a crystalline Tc3Nb gate electrode on amorphous HfSiO4 was studied in DFT (r2SCAN) (remark: a learned potential made the glass), where its work function of the separated electrode equals 4.419 eV and its W_sep (unrelaxed) equals 1.994 J m-2.
Within DFT (r2SCAN), a Sr3Ni gate electrode on amorphous ZrO2 (remark: a learned potential made the glass) is found to have a work function of the separated electrode of 2.654 eV.
Within DFT (r2SCAN), an InNb gate electrode on amorphous HfO2 (remark: a learned potential made the glass) is found to have a work function of the separated electrode of 4.125 eV and a W_sep (unrelaxed) of 0.768 J m-2.
Within DFT (r2SCAN), a crystalline Nb3MoN4 gate electrode on amorphous HfO2 (remark: a learned potential made the glass) is found to have a work function of the separated electrode of 3.060 eV and a W_sep (unrelaxed) of 2.284 J m-2.
a largely disordered CdTa gate electrode on amorphous ZrO2, with 7 interfacial O atoms per nm² was studied in DFT (r2SCAN) (remark: a learned potential made the glass), where its work function of the separated electrode equals 4.650 eV.
Within DFT (r2SCAN), a largely disordered CaZn gate electrode on amorphous HfO2, with 7 interfacial O atoms per nm² (remark: a learned potential made the glass) is found to have a work function of the separated electrode of 2.847 eV.
Within DFT (r2SCAN), crystalline Zr3Pb on amorphous Al2O3 with 2 O/nm² between them (remark: a learned potential made the glass) is found to have a work function of the separated electrode of 3.842 eV and a W_sep (unrelaxed) of 2.340 J m-2.
a largely disordered Ba gate electrode on amorphous HfO2, with 4.5 interfacial O atoms per nm² was studied in DFT (r2SCAN) (remark: a learned potential made the glass), where its work function of the separated electrode equals 2.612 eV.
Within DFT (r2SCAN), crystalline W3ZrC4 on amorphous ZrO2 with 4.5 O/nm² between them (remark: a learned potential made the glass) is found to have a work function of the separated electrode of 4.948 eV.
a Re gate electrode on amorphous Al2O3 was studied in DFT (r2SCAN) (remark: a learned potential made the glass), where its work function of the separated electrode equals 4.484 eV and its W_sep (unrelaxed) equals 2.313 J m-2.
Ta on amorphous ZrO2 was studied in DFT (r2SCAN) (remark: a learned potential made the glass), where its work function of the separated electrode equals 4.007 eV and its W_sep (unrelaxed) equals 4.045 J m-2.
Within DFT (r2SCAN), a crystalline Zr3YN4 gate electrode on amorphous Al2O3, with 7 interfacial O atoms per nm² (remark: a learned potential made the glass) is found to have a work function of the separated electrode of 4.328 eV.
Within DFT (r2SCAN), a largely disordered Mg gate electrode on amorphous HfSiO4, with 7 interfacial O atoms per nm² (remark: a learned potential made the glass) is found to have a work function of the separated electrode of 3.481 eV.
an IrTa gate electrode on amorphous Al2O3 was studied in DFT (r2SCAN) (remark: a learned potential made the glass), where its work function of the separated electrode equals 4.091 eV and its W_sep (unrelaxed) equals 2.840 J m-2.
a crystalline Ta3TiC4 gate electrode on amorphous HfO2, with 4.5 interfacial O atoms per nm² was studied in DFT (r2SCAN) (remark: a learned potential made the glass), where its work function of the separated electrode equals 7.027 eV.
a Hf3Zr gate electrode on amorphous ZrO2 was studied in DFT (r2SCAN) (remark: a learned potential made the glass), where its work function of the separated electrode equals 3.570 eV and its W_sep (unrelaxed) equals 4.343 J m-2.